Simulation summary

According to rev-vdW-DF2//r2SCAN+rVV10, SiHCl<sub>3</sub> adsorbed on dehydrated a-SiO<sub>2</sub> with strained, exposed Si sites and a free OH density of 1.4 nm⁻² (coverage 0.69 per nm², reacted: split into SiCl3 (on O) and H (on Si), 1 Si-H bond opened) (remark: the same calculation in r2SCAN+rVV10 missed its lab check; one small patch, and a learned potential made the glass; the surface is metastable, as it has a lower form; other products may be lower) has an energy change on reactive adsorption of the gas-phase molecule (negative if exothermic) of -1.60 eV.

According to B3LYP-D4/C-PCM with no outer waters, aqueous [HfF2(OH)3(H2O)]⁻ (octahedral, singlet) has a harmonic wavenumber of the highest-frequency mode of 3850 cm⁻¹.

At the PW6B95-D3(BJ)//ωB97X-D3(BJ) level, the gas-phase abstraction Ti(N(CH3)2)4 + CH3 → Ti(CH3NCH2)(N(CH3)2)3 + CH4 (remark: the same calculation in ωB97M-V missed its lab check on activation energies) shows an activation enthalpy at 298 K relative to the separated reactants on the doublet surface of 19.1 kJ mol⁻¹.

According to rev-vdW-DF2, a stack of two identically oriented MoSe<sub>2</sub> monolayers with an interlayer registry halfway between AbA BcB and AbA CaC (registry given bottom first, anions in caps, symmetric dual-gate FET doping, electronic T = 300 K, frozen ions) (remark: not checked against measurements) has a F<sub>el</sub> − F<sub>el</sub>(AbA BcB) at 3×10¹³ holes per cm² of 18.68 meV per unit cell, a F<sub>el</sub> − F<sub>el</sub>(AbA BcB) at 1×10¹³ holes per cm² of 17.91 meV per unit cell, a F<sub>el</sub> − F<sub>el</sub>(AbA BcB) at 0.3×10¹³ holes per cm² of 17.56 meV per unit cell, an electronic free energy relative to AbA BcB stacking with no carriers of 17.40 meV per unit cell, a change in electronic free energy on switching from AbA BcB stacking at a fixed doping of 0.3×10¹³ electrons per square centimetre of 17.41 meV per unit cell and a change in electronic free energy on switching from AbA BcB stacking at a fixed doping of 1×10¹³ electrons per square centimetre of 17.42 meV per unit cell.

At the DD-RSH-CAM level, P at the Si position in HfSiO<sub>4</sub> (hafnium silicate) (I4<sub>1</sub>/amd, tetragonal) (remark: this charge state isn't settled) shows a nearest-neighbour distance d<sub>NN</sub> of P (neighbour: O), charge +1 of 1.52 Å, a displacement of P from the lattice site in charge state +1 of 0.00 Å, a nearest-neighbour distance d<sub>NN</sub> of P (neighbour: O), charge -1 of 1.55 Å, a displacement of P from the lattice site in charge state -1 of 1.10 Å, a nearest-neighbour distance d<sub>NN</sub> of P (neighbour: O), charge -3 of 1.67 Å and a displacement of P from the lattice site in charge state -3 of 0.90 Å.

According to r2SCAN with HSE06 band edges, Pt on Al's site in α-Al2O3 (R-3c) (remark: spin-orbit coupling matters here, and is left out; less sure for a partly filled d or f shell; the host's gap may be too narrow) has an ε(+/0) − E<sub>v</sub> of 4.18 eV, an E<sub>c</sub> − ε(+/0) of 3.93 eV, an ε(0/-) − E<sub>v</sub> of 4.88 eV and an E<sub>c</sub> − ε(0/-) of 3.23 eV.

According to LAK on r2SCAN geometries, an In atom (bonded to 5 O; 3.23 Å from the defect) at interstitial H (charge +1; as a hydroxyl; nearest metals In at 2.9 Å, In at 2.9 Å, In at 2.9 Å, In at 3.1 Å and In at 3.1 Å) in amorphous In<sub>2</sub>O<sub>3</sub> (remark: such values missed their lab check, which had only other elements; a learned potential made the glass) has a quadrupole coupling constant C_Q of ¹¹⁵In of -115 MHz.

According to r2SCAN+rVV10, one NO molecule in amorphous carbon-doped silicon oxide (SiCOH) with a methyl/Si molar ratio of one third (represented by Si<sub>30</sub>C<sub>10</sub>O<sub>55</sub>H<sub>30</sub>) (transition-state structure in one cell's limiting constriction, whose centre lies 1.66 Å from the nearest atom of the undistorted network, shortest contact 2.18 Å from guest N to host H) (remark: the glass is a bond-switching model; the search can miss sites where the gas takes an electron or reacts; the barrier is only a lower bound for its path; the top is approximate, as no saddle converged) has a q<sub>Bader</sub>(molecule) of -0.03 e, a proportion of the isolated molecule's spin that remains localised on it of 0.97, an internuclear distance of the molecule's bond of 1.166 Å, a maximum atomic displacement of the glass of 1.60 Å and a strain energy of the glass network of 0.32 eV.

At the one-shot HSE06 on r2SCAN+rVV10 orbitals and geometries level, a free-standing (210) film of 7 cation layers cut from antipolar orthorhombic (Pbca) Hf0.5Zr0.5O2 (indexed on a 10.0 × 5.2 × 5.1 Å cell, Hf and Zr in alternate planes, bare) (remark: not checked against measurements; the k-mesh can miss a band edge) shows an electron affinity χ referenced to the bulk CBM on the side with the higher vacuum level of 1.48 eV and a bulk-referenced electron affinity (lower-vacuum-level side) of 1.24 eV.

According to r2SCAN+rVV10, V-doped monoclinic Hf<sub>0.5</sub>Zr<sub>0.5</sub>O<sub>2</sub> (P21/c) with 12.5% of cation sites doped and charge-compensating cation vacancies on 3.12% of cation sites (fully relaxed Zr<sub>14</sub>Hf<sub>13</sub>V<sub>4</sub>O<sub>64</sub> supercell, one special quasi-random structure) has a volumetric mass density of 7.279 g cm⁻³ and an effective frequency of the polar phonons of 338 cm⁻¹.

At the DD-PBE0 level, interstitial O<sub>2</sub> in an amorphous In–Ga–Zn oxide with atomic ratio In:Ga:Zn = 2:1:2 (relative to O<sub>2</sub> gas with E<sub>F</sub> at the conduction band minimum, for a void-adjacent site whose q = 0 configuration is triplet O<sub>2</sub> with neither O metal-bound) (remark: a learned potential made the glass; not checked against measurements, and a related check on crystals missed; without dispersion; one site in one model) shows a formation energy of the defect in the 0 charge state of 0.39 eV, a formation energy of the defect in the -1 charge state of -0.24 eV and a formation energy of the defect in the -2 charge state of -0.40 eV.

At the PBEsol on HSE06 geometries level, Fe at the Ti position in rutile titanium dioxide (charge +2, spin 2, about Cs symmetry, nucleus: Ti with 6 O at 1.86 to 2.08 Å, 2.98 Å from the atom with the most spin) shows a net unpaired spin inside the atomic Voronoi polyhedron of 0.005 electrons.